First-principles data

* RhAl (space group Pm-3m), Mo migration by the vacancy mechanism, on Rh's site, paired with a vacancy of Rh: optB86b-vdW on r²SCAN geometries (remark: not checked against measurements) Eb(solute–vacancy), with Eb > 0 for attraction -0.06 eV